DFT results

ScGaAl2P4 (P4/mmm), (110) surface, 5.2 Å film by r²SCAN+rVV10 → work function 4.79 eV
hexagonal close-packed Ni, (0001) slab, slab thickness = 4.0 Å by vdW-DF-C09 → work function 5.01 eV; vs lab value: Ni (phase not stated): work function 5.15 eV (thermionic)
NiSb2 (Pnnm), (010) surface, 9.5 Å film by DFT (r2SCAN) → work function 4.68 eV
FeRh, (110) film, about 8 Å thick, with Ti for the outermost Fe by DFT (PBEsol) → work function 4.57 eV